Calculated properties

Crystal	Symmetry	System	Method	Remark	Result
YSeF	Pnma	-	r²SCAN+D4	-	net magnetic moment μ 0.00 μB/atom
tetragonal Ra2PbO4	I4/mmm, No. 139	-	hybrid DFT (HSE06)	-	mean atomic volume 18.5 Å^3/atom
monoclinic BaBO2(OH)	P2_1/c, No. 14	gap: HSE06, wavelength: 589, thickness: 500	r²SCAN with independent particles and HSE06's gap, where absorption reaches 1 per μm	0.49 eV above the gap	absorption onset (α = 1 μm⁻¹) 6.93 eV
SrMgSbAs	P4/nmm	-	DFT (r2SCAN)	-	ΔH_f -0.97 eV/atom
triclinic CsPO2S	P-1, No. 2	-	hybrid DFT (HSE06)	-	computed E_g^dir 5.56 eV
cubic CuAu3	Pm-3m, No. 221	element: Au	r²SCAN, with a core hole	-	mean Au 4f7/2 core-level binding energy from core-hole calculations 84.10 eV; maximum Au 4f7/2 BE difference between sites 0.00 eV
monoclinic Ca2Cu3Ga	Cm, No. 8	-	DFT (r2SCAN)	-	mean atomic volume 18.8 Å^3/atom
LaCu2	P6/mmm	-	DFT (r2SCAN)	-	net magnetic moment μ 0.00 μB/atom
Mg(ClO2)2	P-1	-	r²SCAN+rVV10	-	computed bandgap 2.18 eV
tetragonal SrSnSeS	P4mm, No. 99	-	r²SCAN+rVV10	-	ΔH_f -1.46 eV/atom
AuGa5	I4/mcm	wavelength: 633, thickness: 10	PBEsol, for the best-conducting or the mean polarisation	-	lowest plasmon energy for the most conductive or the average polarisation 14.05 eV
β-lithium metagallate	-	-	G0W0@r²SCAN, before the exciton	-	computed G₀W₀ quasiparticle gap (excitonic effects neglected) 6.20 eV
NaSi5BO12	P21	-	r²SCAN+rVV10	-	mean atomic volume 15.0 Å^3/atom
BiTe2	P-3m1	-	DFT (r2SCAN)	-	mass per unit volume 7.58 g/cm^3; energy above the convex hull of competing phases 136 meV atom⁻¹; cohesive energy of the solid 2.36 eV/atom; DOS at E_F 0.74 per eV per atom
rhombohedral Zr2CTe2	R-3m, No. 166	-	phonons alone in r²SCAN, at 300 K	-	r2SCAN electron mean free path at 300 K 2.0 nm
monoclinic GaAlW2O8	Cm, No. 8	-	DFT (r2SCAN)	-	static relative permittivity 24.8
CaTe	Pm-3m	-	r²SCAN+rVV10	-	computed E_g^dir 0.18 eV
K2NiFeO4	I-4	-	r²SCAN+U	-	mass per unit volume 3.48 g/cm^3; energy above the convex hull of competing phases 28 meV atom⁻¹
tetragonal NdRu2Ir2B4	P-4, No. 81	wavelength: 633, thickness: 10	r²SCAN+rVV10	-	minimum plasma energy over polarizations 1.30 eV; second-largest principal plasma energy ħω_p as a fraction of the largest 0.32; reflectance (633 nm) 49 %; localised surface plasmon Q factor (−ε_1/ε_2) for 633 nm light 0.00; L* 76; red–green coordinate a* 0.00
orthorhombic LaAl	Cmcm, No. 63	-	phonons alone in PBEsol, at 300 K	-	electron mean free path λ (300 K) 6.7 nm
Rb2TaNbO6	R3m	-	DFT (r2SCAN)	-	highest Γ-point phonon frequency without LO–TO splitting 875 cm^-1; Raman shift of the strongest line from 120 to 400 cm⁻¹ 259 cm^-1; scattering efficiency S of the strongest band at Raman shifts from 120 to 400 cm⁻¹ 1885.9 10⁻⁹ per cm and steradian; total Raman dS/dΩ (non-LO modes, 120–400 cm⁻¹) 5485.5 10⁻⁹ per cm and steradian; Raman area ratio A_peak/A_total (strongest peak within 120–400 cm⁻¹ over full spectrum) 26 %
monoclinic Bi4Re2O13	P2_1, No. 4	-	r²SCAN+rVV10	-	static relative permittivity 15.0
tetragonal Li2Ag5In	I4/mmm, No. 139	-	DFT (PBEsol)	-	300 K nanowire resistivity for a square cross section 8 nm on a side 18.5 micro-ohm cm
LaPdSi2P	I4mm	-	DFT (r2SCAN)	-	mass per unit volume 6.08 g/cm^3; cohesive energy of the solid 4.90 eV/atom; DOS at E_F 0.243 per eV per atom